Computed values

| Formula | Space group | Case | Method | Remark | Result |
|---|---|---|---|---|---|
| Fe5B2 | No. 65 | - | PBEsol+DMFT | - | highest long-lived on-site d-electron moment in the paramagnetic (PM) phase 2.012 Bohr magnetons; max. instantaneous d moment 2.467 Bohr magnetons |
| InGa4AlSb6 | No. 8 | V_Sb (q = 0) (site 2 of 4), 36-atom simulation cell | r2SCAN | - | mean outward relaxation of the nearest neighbours around the defect -0.231 angstrom; greatest distance moved by any host atom 0.737 angstrom |
| MgVCo2 | P4/mmm | (110) surface, 4.0 Å film | r2SCAN | doubtful | calculated E_gap 0.0 eV |
| MoRu3Al2 | No. 123 | (110) face, film 8.4 angstroms in thickness | HSEsol | - | calculated E_gap 0.0 eV |
| Y3ScAg2 | No. 123 | (101) face, film 17.0 angstroms in thickness | mBEEF | - | density of electronic states g(E) within roughly 0.2 eV on either side of the Fermi level 1.005 states/eV per atom |
| MnIr3Al2 | No. 164 | Ge_Al, 1-in-12 replacement | r²SCAN+rVV10 | - | substitutional energy 1.7 eV |
| Mg2SiO4 | No. 227 | As_O, 1-in-16 replacement | DD-RSH-CAM | - | cell spin magnetic moment 1 Bohr magnetons; maximum atom-resolved spin moment 0.370 Bohr magnetons |
| Ag2VAsO6 | No. 2 | Ti_V, 1-in-4 replacement | r2SCAN | - | cell spin magnetic moment 1 Bohr magnetons; maximum atom-resolved spin moment 0.175 Bohr magnetons |
| Hf2Ta2Se7Te | No. 6 | Bi_Se (site 5 of 7), 1-in-14 replacement | rev-vdW-DF2 | doubtful: it includes the strain energy of another functional's geometry | substitutional energy 2.3 eV |
| NbCoAl | No. 62 | (100) face, film 6.0 angstroms in thickness | r2SCAN | - | work function φ 4.4 eV |
| BaSr2Ca3 | P4/mmm | (110) surface, 9.7 Å film | HSE06 | doubtful: it includes the strain energy of another functional's geometry | surface energy 0.4 J/m² |
| Hf2Ge | No. 140 | - | PBEsol+SOC | - | density of electronic states g(E) within roughly 0.4 eV on either side of the Fermi level 0.451 states/eV per atom |
| Au7Cd2Ag | Cm | - | vdW-DF | doubtful: it includes the strain energy of another functional's geometry | ΔE_f -0.1 eV per atom |
| In3Al5N6P2 | No. 156 | - | HSE06 | - | density of electronic states g(E) within roughly 0.4 eV on either side of the Fermi level 0.039 states/eV per atom |
| Ba4Mg4Pb3Ge | No. 107 | - | rSCAN | doubtful: it includes the strain energy of another functional's geometry | ΔE_f -0.6 eV per atom |
| Ta2MoS5Se | - | V_Ta (q = 0) in a sheet, 36-atom simulation cell | r2SCAN | - | spin polarization ratio near the Fermi energy -10.83 %; cell spin magnetic moment 2.942 Bohr magnetons; maximum atom-resolved spin moment 0.767 Bohr magnetons |
| Sc3AsTe | No. 11 | In_Sc (12-fold site), 1-in-18 replacement | HSE06 | - | substitutional energy 0.7 eV |
| Au4Li2Pd | Immm | - | r2SCAN | - | average distance between Pd and its 12 nearest neighbours 2.825 angstrom |
| BaAgSeF | No. 129 | - | r2SCAN | - | ΔE_f -2.3 eV per atom |
| BeSnPAs | No. 9 | V_P (q = 0), 32-site supercell, all Δμ = 0 relative to the elemental phases | r²SCAN+SOC | doubtful: it includes the strain energy of another functional's geometry | E_f 2.2 eV |
| L12 Pt3Sn | - | Ga_Sn, 1-in-8 replacement | SG4 | doubtful: it includes the strain energy of another functional's geometry | substitutional energy -0.2 eV |
| Zn2Ga2Al3 | No. 2 | V_Ga (q = 0), 28-atom simulation cell | HSE06 | - | density of electronic states g(E) within roughly 0.4 eV on either side of the Fermi level 0.327 states/eV per atom |
| OsGa2 | No. 70 | (001) face, film 6.5 angstroms in thickness | r2SCAN | - | work function φ 4.6 eV |
| HoAu2 | No. 139 | (001) face, film 4.5 angstroms in thickness | PBEsol | - | spin polarization ratio near the Fermi energy -78.87 %; maximum atom-resolved spin moment 3.530 Bohr magnetons |